near-interfacial V_O in Si0.5Ge0.5(001)/SiO2/HfO2 (Si0.5Ge0.5 pseudomorphic to Si), 0.1 Å into the amorphous SiO2 from interface 1, the upper (001) face of Si0.5Ge0.5 against SiO2, at a site bonded to 2 Si
functional: TASK
remark: one site in one model; one charge is only metastable; not converged with the cell's size; the same calculation in HSE06 missed its lab check
Et − Ev (0/-2), Si0.5Ge0.5: 2.11 eV
Et − Ev (-1/-2), Si0.5Ge0.5: 1.07 eV

SiO2 on fully strained Si0.5Ge0.5(001) (a∥ = a_Si), Si dangling bond (backed by two Si and one Ge, a centre of the Pb family) near the interface, z = 0.9 Å into Si0.5Ge0.5, with z = 0 at interface 1
functional: HISS
remark: one site in one model; the same calculation in HSE06 failed its lab check on Si and SiC
Et − Ev (0/-1), Si0.5Ge0.5: 0.62 eV